DFT results

We ran r2SCAN-D4/SMD//B3LYP-D4 on the aqueous cleavage of the Ge-Si bond of Ge(SiH3)(OH)2-SiH3 (a cluster model of SiGe) by F⁻ with NH4⁺ (3 further explicit waters, etchant at 1 mol/L, its parts already together, associative path) (remark: this method missed its lab check; the change with temperature is unreliable; ωB97M-V's barriers for Ge and SiGe are far above those from measured etch rates) and found that its log10 of the Eyring rate per bond in s⁻¹ (80 °C, 1 mol/L of preassociated etchant) is -7.3.
When the Si–Ge bond oxidation reaction between Si(GeH<sub>3</sub>)(OH)<sub>2</sub>-GeH<sub>3</sub> (cluster representation of SiGe) and the aqueous H<sub>2</sub>O<sub>2</sub>/HF system (3 further explicit waters, etchant at 1 mol/L, its parts already together, multistep oxidation) is calculated with PBE0-D3(BJ)/SMD//B3LYP-D4 (remark: this method missed its lab check; the change with temperature is unreliable; ωB97M-V's barriers for Ge and SiGe are far above those from measured etch rates), the log10 of the Eyring rate per bond in s⁻¹ (80 °C, 1 mol/L of preassociated etchant) is -0.3.
We ran PBE0-D3(BJ)/SMD//B3LYP-D4 on the aqueous GaCl<sub>2</sub>(H<sub>2</sub>O)-SbH<sub>2</sub> + HCl reaction (Ga–Sb cleavage, GaSb cluster model) (3 further explicit waters, etchant at 1 mol/L, its parts already together, a path on which the metal first binds the new group) (remark: this method missed its lab check; the change with temperature is unreliable; the metal has fewer neighbors than in many solids, so may react far more easily than its film; the metal may hold too few waters; ωB97M-V's barriers on metals are below measured ones) and found that its log10 of the Eyring rate per bond in s⁻¹ (80 °C, 1 mol/L of preassociated etchant) is 2.6.
We ran LC-ωPBE-D3(BJ)/SMD//B3LYP-D4 on the Si(OSiH<sub>3</sub>)<sub>2</sub>(OH)-NHSiH<sub>3</sub> + HF<sub>2</sub>⁻ reaction in water (Si–N cleavage, silicon oxynitride cluster model) (3 further explicit waters, etchant at 1 mol/L, associative path) (remark: this method missed its lab check; the change with temperature is unreliable; a lower path may exist; ωB97M-V's Si-N barriers are far below those from measured etch rates) and found that its log10 of the Eyring rate per bond in s⁻¹ (80 °C, 1 mol/L of etchant) is 1.8.
When the aqueous scission of the indium–nitrogen bond in In(OH)F(H<sub>2</sub>O)-NHIn(OH)<sub>2</sub>(H<sub>2</sub>O) (a molecular model for InN) by HF in the presence of H<sub>3</sub>O⁺ (3 further explicit waters, etchant at 1 mol/L, its parts already together, a path on which the metal first binds the new group) is calculated with r2SCAN-D4/SMD//B3LYP-D4 (remark: this method missed its lab check; the change with temperature is unreliable; the metal has fewer neighbors than in many solids, so may react far more easily than its film; the metal may hold too few waters; ωB97M-V's barriers on metals are below measured ones; forms with a further bridge, which can be much lower, were left out), the log10 of the Eyring rate per bond in s⁻¹ (80 °C, 1 mol/L of preassociated etchant) is 1.0.
We ran ωB97M-V/C-PCM//B3LYP-D4 on the aqueous oxidation of the Si-Si bond of SiH2(SiH3)-SiH3 (a cluster model of silicon) by H2O2 with H3O⁺ (3 further explicit waters, etchant at 1 mol/L, its parts already together, one-step oxidation) (remark: this method missed its lab check; the change with temperature is unreliable; probably too high, as this functional overestimates saddles with a long O-O bond) and found that its log10 of the Eyring rate per bond in s⁻¹ (80 °C, 1 mol/L of preassociated etchant) is -8.5.
We ran PBE0-D3(BJ)/SMD//B3LYP-D4 on the aqueous cleavage of the Si-Si bond of Si(OH)3-SiH3 (a cluster model of silicon) by two HF (3 further explicit waters, etchant at 1 mol/L, its parts already together, associative path) (remark: this method missed its lab check; the change with temperature is unreliable) and found that its log10 of the Eyring rate per bond in s⁻¹ (80 °C, 1 mol/L of preassociated etchant) is -0.6.
When the wet-etch step in which aqueous OH⁻ breaks the Ge-Sn bond of the GeSn cluster model Ge(OH)<sub>3</sub>-SnH<sub>3</sub> (3 further explicit waters, etchant at 1 mol/L, associative path) is calculated with r2SCAN-D4/SMD//B3LYP-D4 (remark: this method missed its lab check; the change with temperature is unreliable), the log10 of the Eyring rate per bond in s⁻¹ (80 °C, 1 mol/L of etchant) is 2.7.
We ran LC-ωPBE-D3(BJ)/SMD//B3LYP-D4 on the wet-chemical oxidation of silicon by an aqueous HF/H<sub>2</sub>O<sub>2</sub> mixture as modeled at the Si-Si bond of the Si(SiH<sub>3</sub>)(OH)<sub>2</sub>-SiH<sub>3</sub> cluster (3 further explicit waters, etchant at 1 mol/L, its parts already together, multistep oxidation) (remark: this method missed its lab check; the change with temperature is unreliable) and found that its log10 of the Eyring rate per bond in s⁻¹ (80 °C, 1 mol/L of preassociated etchant) is -4.6.
We ran LC-ωPBE-D3(BJ)/SMD//B3LYP-D4 on the aqueous cleavage of the Si-C bond of SiF-CH2 at a corner of the cage Si4(CH2)6, whose other corners bear H (a cluster model of SiC) by acid hydrolysis with H3O⁺ (3 further explicit waters, etchant at 1 mol/L, direct path with no adduct) (remark: this method missed its lab check; the change with temperature is unreliable; probably too high, as the hydronium must stay beside the bond) and found that its log10 of the Eyring rate per bond in s⁻¹ (80 °C, 1 mol/L of etchant) is -16.3 and its log10 of the Eyring rate per bond in s⁻¹ (160 °C, 1 mol/L of etchant) is -12.2.
We ran PBE0-D3(BJ)/SMD//B3LYP-D4 on the wet-etch step in which aqueous HF<sub>2</sub>⁻ breaks the Si-Ge bond of the SiGe cluster model SiH(GeH<sub>3</sub>)(SiH<sub>3</sub>)-GeH<sub>3</sub> (3 further explicit waters, etchant at 1 mol/L, associative path) (remark: this method missed its lab check; the change with temperature is unreliable; ωB97M-V's barriers for Ge and SiGe are far above those from measured etch rates) and found that its log10 of the Eyring rate per bond in s⁻¹ (80 °C, 1 mol/L of etchant) is -4.4.
We ran ωB97M-V/C-PCM//B3LYP-D4 on H<sub>3</sub>O⁺-assisted hydrolysis of GaCl<sub>2</sub>(H<sub>2</sub>O)–NH<sub>2</sub> (a cluster mimicking GaN) at the Ga–N bond in water (3 further explicit waters, etchant at 1 mol/L, hydrolysis) (remark: this method missed its lab check; the change with temperature is unreliable; the metal has fewer neighbors than in many solids, so may react far more easily than its film; the metal may hold too few waters; ωB97M-V's barriers on metals are below measured ones) and found that its log10 of the Eyring rate per bond in s⁻¹ (80 °C, 1 mol/L of etchant) is 3.2 and its log10 of the Eyring rate per bond in s⁻¹ (160 °C, 1 mol/L of etchant) is 3.3.
We ran r2SCAN-D4/SMD//B3LYP-D4 on the aqueous cleavage of the Si-C bond of SiF3-CH3 (a cluster model of a low-k organosilicate) by HF (6 further explicit waters, etchant at 1 mol/L, associative path) (remark: this method missed its lab check; the change with temperature is unreliable) and found that its log10 of the Eyring rate per bond in s⁻¹ (80 °C, 1 mol/L of etchant) is -7.8.
We ran PBE0-D3(BJ)/SMD//B3LYP-D4 on the aqueous cleavage of the B-O bond of B(OH)2-OSi(OH)3 (a cluster model of borosilicate glass) by two HF (3 further explicit waters, etchant at 1 mol/L, its parts already together, associative path) (remark: this method missed its lab check; the change with temperature is unreliable) and found that its log10 of the Eyring rate per bond in s⁻¹ (80 °C, 1 mol/L of preassociated etchant) is 4.2.
We ran LC-ωPBE-D3(BJ)/SMD//B3LYP-D4 on the aqueous cleavage of the Si-H bond of SiH(SiH3)2-H (a cluster model of silicon) by water (helped by H3PO4) (3 further explicit waters, etchant at 1 mol/L, direct path with no adduct) (remark: this method missed its lab check; the change with temperature is unreliable) and found that its log10 of the Eyring rate per bond in s⁻¹ (80 °C, 1 mol/L of etchant) is -7.8 and its log10 of the Eyring rate per bond in s⁻¹ (160 °C, 1 mol/L of etchant) is -5.8.
We ran LC-ωPBE-D3(BJ)/SMD//B3LYP-D4 on the combined attack of HF(aq) and H<sub>3</sub>O⁺(aq) that cleaves the Si–N bond in silicon nitride modeled as the cluster SiF<sub>3</sub>-N(SiH<sub>3</sub>)<sub>2</sub> (3 further explicit waters, etchant at 1 mol/L, its parts already together, associative path) (remark: this method missed its lab check; the change with temperature is unreliable; ωB97M-V's Si-N barriers are far below those from measured etch rates) and found that its log10 of the Eyring rate per bond in s⁻¹ (80 °C, 1 mol/L of preassociated etchant) is 3.8.
We ran ωB97M-V/C-PCM//B3LYP-D4 on the aqueous cleavage of the Si-H bond of Si(SiH3)(NH2)(OH)-H (a cluster model of silicon with nitrogen) by HF (3 further explicit waters, etchant at 1 mol/L, associative path) (remark: this method missed its lab check; the change with temperature is unreliable; probably overstates the barrier, as another protonated group would leave first) and found that its log10 of the Eyring rate per bond in s⁻¹ (80 °C, 1 mol/L of etchant) is -3.0.
When the aqueous cleavage of the Si-N bond of Si(NH2)2(OH)-NHSiH3 (a cluster model of silicon nitride) by OH⁻ (1 further explicit water, etchant at 1 mol/L, associative path) is calculated with r2SCAN-D4/SMD//B3LYP-D4 (remark: this method missed its lab check; the change with temperature is unreliable; with so few waters the separated reactants lie too high, so the etchant seems too reactive; ωB97M-V's Si-N barriers are far below those from measured etch rates), the log10 of the Eyring rate per bond in s⁻¹ (80 °C, 1 mol/L of etchant) is 4.9.
We ran r2SCAN-D4/SMD//B3LYP-D4 on the aqueous cleavage of the Si-N bond of Si(NHSiH3)3-NH2 (a cluster model of silicon nitride) by HF with HCl (3 further explicit waters, etchant at 1 mol/L, its parts already together, associative path) (remark: this method missed its lab check; the change with temperature is unreliable; ωB97M-V's Si-N barriers are far below those from measured etch rates) and found that its log10 of the Eyring rate per bond in s⁻¹ (80 °C, 1 mol/L of preassociated etchant) is 7.1.
When the aqueous cleavage of the Si-N bond of Si(NH2)2F-NHSiH3 (a cluster model of silicon nitride) by H3PO4 (no further explicit waters, etchant at 1 mol/L, associative path) is calculated with LC-ωPBE-D3(BJ)/SMD//B3LYP-D4 (remark: this method missed its lab check; the change with temperature is unreliable; probably overstates the barrier, as another protonated group would leave first; ωB97M-V's Si-N barriers are far below those from measured etch rates), the log10 of the Eyring rate per bond in s⁻¹ (80 °C, 1 mol/L of etchant) is 4.4 and the log10 of the Eyring rate per bond in s⁻¹ (160 °C, 1 mol/L of etchant) is 6.1.
When the aqueous oxidation of the Si-Si bond of Si(OSiH3)(SiH3)(OH)-SiH3 (a cluster model of silicon with oxygen) by peracetic acid (3 further explicit waters, etchant at 1 mol/L, multistep oxidation) is calculated with r2SCAN-D4/SMD//B3LYP-D4 (remark: this method missed its lab check; the change with temperature is unreliable), the log10 of the Eyring rate per bond in s⁻¹ (80 °C, 1 mol/L of etchant) is 3.3.
We ran LC-ωPBE-D3(BJ)/SMD//B3LYP-D4 on the attack of HF<sub>2</sub>⁻ in water that splits the Si–O bond of the anionic borosilicate glass model cluster [SiF<sub>3</sub>–OB(OH)<sub>3</sub>]⁻ (3 further explicit waters, etchant at 1 mol/L, associative path) (remark: this method missed its lab check; the change with temperature is unreliable; continuum solvation is poor at so high a charge) and found that its log10 of the Eyring rate per bond in s⁻¹ (80 °C, 1 mol/L of etchant) is 5.1.
We ran ωB97M-V/C-PCM//B3LYP-D4 on SiF<sub>3</sub>–OSiH<sub>3</sub> + H2O (aqueous Si–O cleavage assisted by HF, SiO<sub>2</sub> cluster model) (3 further explicit waters, etchant at 1 mol/L, associative path) (remark: this method missed its lab check; the change with temperature is unreliable) and found that its log10 of the Eyring rate per bond in s⁻¹ (80 °C, 1 mol/L of etchant) is 3.2.
When OH⁻-induced Si–H bond rupture in SiH(SiH<sub>3</sub>)<sub>2</sub>-H (a molecular model of silicon) in aqueous media (no further explicit waters, etchant at 1 mol/L, associative path) is calculated with PBE0-D3(BJ)/SMD//B3LYP-D4 (remark: this method missed its lab check; the change with temperature is unreliable; with so few waters the separated reactants lie too high, so the etchant seems too reactive), the log10 of the Eyring rate per bond in s⁻¹ (80 °C, 1 mol/L of etchant) is 6.7.
When Ge-H oxidation in GeH(SiH<sub>3</sub>)<sub>2</sub>-H (SiGe model cluster) by CH3COOOH(aq) (3 further explicit waters, etchant at 1 mol/L, one-step oxidation) is calculated with ωB97M-V/C-PCM//B3LYP-D4 (remark: this method missed its lab check; the change with temperature is unreliable; B3LYP-D4 and ωB97M-V disagree, so the saddle may be misplaced; probably too high, as this functional overestimates saddles with a long O-O bond; ωB97M-V's barriers for Ge and SiGe are far above those from measured etch rates), the log10 of the Eyring rate per bond in s⁻¹ (80 °C, 1 mol/L of etchant) is -9.5.
We ran ωB97M-V/C-PCM//B3LYP-D4 on Si–N bond rupture upon H<sub>3</sub>PO<sub>4</sub> attack on the silicon nitride model compound Si(NHSiH<sub>3</sub>)<sub>2</sub>(OH)-NHSiH<sub>3</sub> in aqueous media (3 further explicit waters, etchant at 1 mol/L, associative path) (remark: this method missed its lab check; the change with temperature is unreliable; the vibrations don't confirm a saddle; ωB97M-V's Si-N barriers are far below those from measured etch rates) and found that its log10 of the Eyring rate per bond in s⁻¹ (80 °C, 1 mol/L of etchant) is 4.1 and its log10 of the Eyring rate per bond in s⁻¹ (160 °C, 1 mol/L of etchant) is 3.6.
When the aqueous cleavage of the Si-Si bond of Si(BH3⁻)(SiH3)(OH)-SiH3 (a cluster model of silicon with boron) by HF2⁻ (3 further explicit waters, etchant at 1 mol/L, direct path with no adduct) is calculated with r2SCAN-D4/SMD//B3LYP-D4 (remark: this method missed its lab check; the change with temperature is unreliable; continuum solvation is poor at so high a charge), the log10 of the Eyring rate per bond in s⁻¹ (80 °C, 1 mol/L of etchant) is -1.7.
We ran LC-ωPBE-D3(BJ)/SMD//B3LYP-D4 on the Ge-N bond-breaking reaction in wet etching of an oxidized germanium nitride surface (modeled as the cluster Ge(OH)<sub>3</sub>-NH<sub>2</sub>) by aqueous OH⁻ (3 further explicit waters, etchant at 1 mol/L, associative path) (remark: this method missed its lab check; the change with temperature is unreliable) and found that its log10 of the Eyring rate per bond in s⁻¹ (80 °C, 1 mol/L of etchant) is 6.1.
We ran ωB97M-V/C-PCM//B3LYP-D4 on the aqueous cleavage of the Si-N bond of Si(NH2)3-NH2 (a cluster model of silicon nitride) by HF with HCl (3 further explicit waters, etchant at 1 mol/L, its parts already together, associative path) (remark: this method missed its lab check; the change with temperature is unreliable; ωB97M-V's Si-N barriers are far below those from measured etch rates) and found that its log10 of the Eyring rate per bond in s⁻¹ (80 °C, 1 mol/L of preassociated etchant) is 7.3.
When the Si–O bond-breaking step in the wet etching of SiO<sub>2</sub> (modeled by the Si(OH)F<sub>2</sub>-OSiH<sub>3</sub> cluster) by CH3COOH(aq) (3 further explicit waters, etchant at 1 mol/L, associative path) is calculated with ωB97M-V/C-PCM//B3LYP-D4 (remark: this method missed its lab check; the change with temperature is unreliable), the log10 of the Eyring rate per bond in s⁻¹ (80 °C, 1 mol/L of etchant) is 0.2.
We ran ωB97M-V/C-PCM//B3LYP-D4 on H<sub>3</sub>O⁺-assisted hydrolysis of Ge(SiH<sub>3</sub>)(OH)<sub>2</sub>–SiH<sub>3</sub> (a cluster mimicking SiGe) at the Ge–Si bond in water (3 further explicit waters, etchant at 1 mol/L, direct path with no adduct) (remark: this method missed its lab check; the change with temperature is unreliable; probably too high, as the hydronium must stay beside the bond; ωB97M-V's barriers for Ge and SiGe are far above those from measured etch rates) and found that its log10 of the Eyring rate per bond in s⁻¹ (80 °C, 1 mol/L of etchant) is -19.5 and its log10 of the Eyring rate per bond in s⁻¹ (160 °C, 1 mol/L of etchant) is -15.6.
We ran LC-ωPBE-D3(BJ)/SMD//B3LYP-D4 on the aqueous cleavage of the B-O bond of B(OH)2-OSi(OH)3 (a cluster model of borosilicate glass) by HF with H3PO4 (3 further explicit waters, etchant at 1 mol/L, its parts already together, associative path) (remark: this method missed its lab check; the change with temperature is unreliable) and found that its log10 of the Eyring rate per bond in s⁻¹ (80 °C, 1 mol/L of preassociated etchant) is 2.9 and its log10 of the Eyring rate per bond in s⁻¹ (160 °C, 1 mol/L of preassociated etchant) is 2.6.